Calculated properties

| Formula | System | Functional | Remark | Result |
|---|---|---|---|---|
| HNMe2 adsorbed on fluorinated rutile GeO2(110), with 5.6 terminal F and 5.6 bridging F per nm² | coverage 0.93 per nm², intact | r2SCAN+rVV10 | the gap nearly closes, so it's sensitive to the cell and method | adsorption energy contribution from nonlocal vdW correlation -0.23 eV |
| gaseous Cu(nacnac)(CO) | name: carbonyl(N,N'-dimethyl-2,4-pentanediiminato)copper | G0W0@ωB97X-D3(BJ)//ωB97X-D3(BJ) | not checked against measurements | binding energy of occupied level 7 counted down from the HOMO, degenerate levels counted once 10.3 eV; binding energy of occupied level 8 counted down from the HOMO, degenerate levels counted once 10.9 eV; binding energy of occupied level 9 counted down from the HOMO, degenerate levels counted once 11.2 eV; binding energy of occupied level 10 counted down from the HOMO, degenerate levels counted once 11.3 eV; binding energy of occupied level 11 counted down from the HOMO, degenerate levels counted once 12.6 eV; binding energy of occupied level 12 counted down from the HOMO, degenerate levels counted once 12.6 eV |
| cubic In2O3 (Ia-3) doped with 1.9×10²¹ cm⁻³ Br (4.17% of the O sites) | periodic array of neutral dopants, at the undoped r2SCAN lattice, no spin-orbit coupling | TASK on r2SCAN geometries | not checked against measurements | Fermi level position above the CBM 1.594 eV |
| interstitial H near the interface of Si3N4 on the polar faces of Al0.25Ga0.75N | 2.0 Å into the amorphous Si3N4 from interface 2, the N face, (000-1), of Al0.25Ga0.75N against Si3N4, bonded to 1 N at charge +1, bonded to 1 N at charge -1 | r²SCAN | one site in one model; includes a wider rearrangement of the stack; the defect moves or rebonds away from this site; the H stays a proton, with its electrons on the stack's own atoms; not converged with the cell's size; the same calculation in HSE06 missed its lab check | +1/-1 trap level above the Al0.25Ga0.75N valence band edge 1.87 eV |
| amorphous In-Ga-Zn oxide (In:Ga:Zn = 3:1:2) | O atom (bonded to 1 In and 2 Zn; 2.51 Å from the defect) at interstitial H (charge -1; as H on metal; nearest metals Ga at 1.7 Å, In at 1.9 Å, In at 2.3 Å, Zn at 3.2 Å and Ga at 3.5 Å) | r²SCAN | such values missed their lab check; a learned potential made the glass; usually not the lowest form at this charge | ¹⁷O quadrupole coupling constant (C_Q) 4.37 MHz; quadrupolar asymmetry parameter η_Q 0.38 |
| cubic zinc-blende GaN with 12.5% of the cations substituted by Mg and 4.17% by W | stress-free, one quasi-random Ga40Mg6W2N48 cell | r2SCAN+rVV10 | - | ECN of N 3.9; d_mean(N), bond length 1.952 angstrom |
| α-GaN | (F_i + P_N) complex, charge +1, Cs symmetry, atom: the defect's F, with 1 P and 1 Ga as neighbours | r²SCAN | - | largest wavenumber from the one-atom partial Hessian (rest of the lattice frozen) 640 cm-1; Einstein wavenumber along the intermediate principal axis (all other atoms fixed) 322 cm-1; Einstein-oscillator wavenumber ν̃_E for one atom vibrating along its axis of smallest force constant in an otherwise rigid lattice 265 cm-1 |
| the second transition state in the aqueous cleavage of the Si-O bond of SiF3-OSi(OH)3 (a cluster model of SiO2) by acid hydrolysis with H3O⁺ | no further explicit waters, etchant at 1 mol/L, associative path; at this point: Si-O breaks and H transfer | ωB97M-V/SMD//B3LYP-D4 | - | WBI of the Si–O bond to the leaving group 0.26; IAO net charge q(Si) of the central atom 2.12 e; IAO charge q(O) of the leaving atom -0.84 e |
| reaction Ir(cod)(Cp)* → Ir(cyclo[CCH2CH2CHCHCH2CH2CH])(Cp)* + H* on Ir(211) precovered with 1.6 (Cp) per nm² | 1.82 nm² cell, cod: 1,5-cyclooctadiene | harmonic transition-state theory on optB88-vdW//rev-vdW-DF2 | the same calculation in rev-vdW-DF2 missed its lab check on clean surfaces' barriers; an adsorbate's ring lies on the surface, and has nearly left its metal; the barrier may be far too high, as the path may not begin at the reactant's lowest pose; may be too fast, as any rise to the separated fragments isn't counted | decadic logarithm of the forward rate coefficient in s⁻¹ at 200 °C 4.7; decadic logarithm of the forward rate coefficient in s⁻¹ at 300 °C 6.1; decadic logarithm of the forward rate coefficient in s⁻¹ at 400 °C 7.2 |
| Mn monomer on Pd(111) | - | PBEsol | - | minimum adatom–Pd distance at the TS of the lowest-barrier hop 2.38 angstrom; height h at the TS of the most favorable hop, above the top atom of the clean surface 1.82 angstrom; Bader charge at the transition state of the lowest-barrier hop 0.71 e; magnitude of the Hirshfeld atomic spin population N↑ − N↓ of the adatom at the easiest hop's saddle point 4.49 μ_B |
| stibnite Sb2S3 | O_i, with the pure elements as reservoirs | HSE06 | a lower state may be missing; not checked against measurements | E_form (E_F at midgap) -0.66 eV; q minimizing the formation energy E_f(q) at E_F = E_g/2 above the VBM -2 e; defect formation energy at the valence band maximum (q = +4) -2.54 eV; defect formation energy at the valence band maximum (q = 0) -0.42 eV; defect formation energy at the valence band maximum (q = -2) 1.17 eV |
| initially bare bixbyite Y2O3(111), after adsorbing 3.1 HBr per nm² | 1.94 nm² cell | r2SCAN+rVV10 | a rebuilt layer, which a real surface needn't reach | ΔE_vac vs. the unmodified surface (referenced to the potential deep in the slab) 0.44 eV |